| Crystal | Symmetry | Case | Theory | Remark | Electron affinity [eV] | expt. |
|---|---|---|---|---|---|---|
| BiAsS3 | No. 62 | (001) surface plane, 19.5 Å film | SCAN+rVV10 | - | 4.7 | - |
| Hg2ZnTe3 | P3m1 | (11-20) surface, 6.7 Å film | r2SCAN+D3(BJ)-ATM | - | 3.9 | - |
| ZrTaN3 (zirconium tantalum nitride) | No. 62 | (100) surface plane, 8.6 Å film | EV93 | - | 4.0 | - |
| In3GaP4 (indium gallium phosphide) | No. 121 | (100) surface plane, 8.7 Å film | r2SCAN+D3(BJ)-ATM | - | 4.3 | - |
| potassium nitrite | No. 14 | (001) surface plane, 10.1 Å film | PBEsol | - | 2.7 | - |
| gamma-manganese dioxide | No. 12 | (001) surface plane, 19.6 Å film | PBEsol | not the ground state | 6.7 | MnO2 (β, P42/mnm): electron affinity 5.29 eV (pyrolytic, n-type, high vacuum after heat treatment) |
| Ga2Al5N7 (gallium aluminum nitride) | No. 12 | (001) surface plane, 12.8 Å film | r2SCAN+D3(BJ)+SOC | - | 3.1 | - |
| CdHg4Se2Te3 | No. 160 | (11-20) surface plane, 6.8 Å film | HSE12s | - | 4.1 | - |
| HgZn3S4 (mercury zinc sulfide) | No. 156 | (11-20) surface plane, 7.7 Å film | HISS | - | 3.7 | - |
| Cd5SSe4 | No. 119 | (100) surface plane, 4.3 Å film | PBEsol | - | 3.8 | - |
| CdHgTe2 | I-42d | (110) surface, 13.8 Å film | BLYP | - | 4.0 | - |
| alpha-cesium perrhenate | - | (001) surface plane, 11.0 Å film | LDA | - | 3.5 | - |
| InAlS3 (indium aluminum sulfide) | No. 12 | two-dimensional (2D) nanosheet, 1 layer | optPBE-vdW | - | 5.5 | - |
| Hf4ZrSe8Te2 | - | sheet | r2SCAN | - | 4.9 | - |
| ScGaO3 (scandium gallium oxide) | No. 15 | (001) surface plane, 5.3 Å film | PBEsol | - | 3.3 | - |
| Pb3SSeTe | No. 12 | (100) surface plane, 19.5 Å film | PBEsol | - | 4.1 | - |
| Ti2SnO6 (titanium tin oxide) | No. 162 | (11-20) surface plane, 10.0 Å film | r2SCAN | - | 5.1 | - |
| La2MnNiO6 | P21/c | (010) surface, 5.4 Å film | HSEsol | - | 4.2 | - |
| Mo2S2SeTe | - | two-dimensional (2D) nanosheet | LDA | doubtful | 3.8 | - |
| CdMn2Br6 (cadmium manganese bromide) | No. 162 | two-dimensional (2D) nanosheet, 2 layers | BEEF-vdW | - | 4.6 | - |
| HfTiSSe3 | - | two-dimensional (2D) nanosheet | HSEsol | - | 5.3 | - |
| RbTlS (rubidium thallium sulfide) | No. 156 | (11-20) surface plane, 10.7 Å film | r2SCAN+D3(BJ)-ATM | - | 2.0 | - |
| Sn2GeSi | No. 122 | (110) surface plane, 6.4 Å film, hydrogen-capped | PBEsol | - | 3.5 | - |
| perovskite cadmium metastannate | - | (100) surface plane, 11.2 Å film | r2SCAN | - | 5.2 | - |
| Hf2ZrSnS8 (hafnium zirconium tin sulfide) | No. 12 | two-dimensional (2D) nanosheet, 2 layers | r2SCAN+D3(BJ)-ATM+SOC | - | 5.6 | - |
| YTlSeTe | No. 187 | (11-20) surface plane, 8.4 Å film | mBEEF | - | 3.0 | - |
| KMnSbI6 | P312 | (11-20) surface, 3.8 Å film | HISS | doubtful: a label or description may not fit the structure that was computed | 4.5 | - |
| CsAg3Se2 (cesium silver selenide) | No. 12 | (100) surface plane, 15.2 Å film | PBEsol | - | 3.7 | - |
| Bi2Te2Se | No. 11 | (010) surface plane, 6.5 Å film | r2SCAN | doubtful: the cell's symmetry or starting geometry may have kept it from a lower structure | 4.6 | - |
| SrBiO2Br | No. 11 | (010) surface plane, 8.5 Å film | PBEsol | - | 2.4 | - |
| perite (PbBiO2Cl) | - | (110) surface plane, 5.1 Å film | LDA | - | 3.1 | - |
| HfVO4 (hafnium vanadium oxide) | No. 14 | (001) surface plane, 14.6 Å film | r2SCAN | - | 4.7 | - |